compound; symmetry; system; functional; remark; ρ(T = 600 K) calculated within DMFT [μΩ·cm]
FeCo2B3; Cmcm; double counting: fixed, bands: r2scan, kelvin: 600; r²SCAN+DMFT at 600 K with a fixed double counting, paramagnetic, with an assumed rate for phonons; with mostly assumed scattering; 84